Q: What does PET-OMAD-S (machine-learned potential) give for a neutral S-site vacancy (V_S) (site 1 of 10) in Nb4MoS10 (space group R3m) (45-site supercell, all Δμ = 0 relative to the elemental phases) (remark: doubtful: it includes the strain energy of another functional's geometry)?
A: The defect formation energy is 2.8 eV.

Q: What does HSE06 give for NaInGe2O6 (space group C2/c)?
A: The calculated widest gap near the Fermi level is 4.398 eV and the calculated gap between filled and empty levels is 4.398 eV.